We ran r2SCAN shifted to the HSE06 gap on RbMgH₂F in P4/mmm and found that its onset of direct absorption at 1 per μm is 5.13 eV, its calculated onset above band gap is 1.29 eV, its onset of direct absorption at 10 per μm is 5.99 eV, its direct absorption at 589 nm is 0.00 per μm and its efficiency of an ideal solar cell 0.5 μm thick by direct absorption is 0.0 %.

We ran r²SCAN on RhIn₅ in I4/mcm and found that its electrons per atom (filled shells, Rh 4d) is 8.5, its band centre from the Fermi level (filled shells, Rh 4d) is -2.39 eV, its electrons per atom (filled shells, In 5s) is 1.1, its band centre from the Fermi level (filled shells, In 5s) is -5.40 eV, its electrons per atom (filled shells, In 5p) is 1.9 and its band centre from the Fermi level (filled shells, In 5p) is -3.51 eV.

We ran r²SCAN on Y₃Mg₃RhPd₂ in P6̄2m and found that its width of hyperbolic range is 0.00 eV and its mean interband ε2 from 800 to 2500 nm is 42.

We ran r2SCAN shifted to the HSE06 gap on Rb₂PbZnO₄ in I4̄ and found that its refractive index at long wavelengths is 1.97, its electronic permittivity is 3.87, its refractive index at 589 nm is 2.14, its birefringence at long wavelengths is 0.054, its birefringence at 589 nm is 0.044 and its onset of direct absorption at 1 per μm is 2.30 eV.